Simulation summary

reaction Al(N(CH3)2)3* → Al(N(CH3)2)2* + N(CH3)2* on Al/Ni-terminated NiAl(110) precovered with 2.4 Me-amd per nm², 1.64 nm² cell, Me-amd: N,N'-dimethylacetamidinate | rev-vdW-DF2 (remark: the saddle has no imaginary mode on a rigid slab) | Al–N distance in the transition state, breaking bond 3.36 angstrom | net Bader charge of the adsorbate at the transition state -0.45 e | ZPE(TS) − ZPE(reactant state) -0.03 eV
the reaction AlH3(N(CH3)3)* → AlH3* + N(CH3)3* on Al-terminated γ-TiAl(110) precovered with 17.5 Al per nm², 1.37 nm² cell | rev-vdW-DF2 | Al–N distance in the transition state, breaking bond 3.35 angstrom | absolute value of the transition-state imaginary frequency, frozen slab 37 1/cm | net Bader charge of the adsorbate at the transition state -1.20 e | ZPE(TS) − ZPE(reactant state) -0.10 eV
reaction Al(iPr-amd)I2* → AlI2* + iPr-amd* on Al/Cu-terminated η2-CuAl(001) (axes b < c < a), iPr-amd: N,N'-diisopropylacetamidinate | rev-vdW-DF2 | Al–N distance in the transition state, breaking bond 2.52 angstrom | absolute value of the transition-state imaginary frequency, frozen slab 87 1/cm | net Bader charge of the adsorbate at the transition state -0.88 e | ZPE(TS) − ZPE(reactant state) -0.03 eV